Calculated properties

P-doped Ge (Fd-3m, 8.1×10²⁰ cm⁻³, 1.85 at.% substitutional P) (periodic array of neutral dopants, at the undoped r2SCAN lattice, no spin-orbit coupling, conduction band edge taken at L) was studied in HSE06 on r²SCAN geometries (remark: not checked against measurements), where its E_c(Γ) − E_CBM in the undoped host equals -0.035 eV, its energy of the Δ valley (0.81 of the way from Γ to X) above the conduction band minimum in the undoped host equals 0.318 eV and its doped-minus-undoped energy of the conduction valley at fraction 0.81 along Γ–X, each referenced to its own band edge equals 0.081 eV.

Within HSE06 on r²SCAN geometries, Al-doped Ge (Fd-3m, 8.1×10²⁰ cm⁻³, 1.85 at.% substitutional Al) (periodic array of neutral dopants, at the undoped r2SCAN lattice, no spin-orbit coupling, conduction band edge taken at L) (remark: not checked against measurements) is found to have an E_c(Γ) − E_CBM in the undoped host of -0.035 eV, a change from undoped to doped in the band-edge-referenced energy of the conduction valley at k = 0 of 0.022 eV, an energy of the Δ valley (0.81 of the way from Γ to X) above the conduction band minimum in the undoped host of 0.318 eV and a doped-minus-undoped energy of the conduction valley at fraction 0.81 along Γ–X, each referenced to its own band edge of -0.023 eV.